DFT results

* non-crystalline SiO2 carrying 4.1 OH per nm² of surface, intact adsorbed AlCl3, at a coverage of 0.69/nm²: r2SCAN on r2SCAN+rVV10 geometries (remark: one small patch, and a learned potential made the glass; the surface is metastable, as it has a lower form) adsorbate-induced vacuum level shift relative to the adsorbate-free surface 0.56 eV